r2SCAN+rVV10 predicts that a neutral Bi atom on Sb's site in clean (110) surface of AlSb (surface supercell of 1.61 nm²) has a Bader charge of Bi in the top atomic layer of -1.30 e, a Bader charge of the Bi atom in the second atomic layer of -1.64 e, a Bader charge of Bi in the second subsurface layer of -1.65 e, a QTAIM charge of the Bi atom in the fourth atomic layer of -1.67 e and a q(Bi) from Bader partitioning, layer 6 of -1.68 e.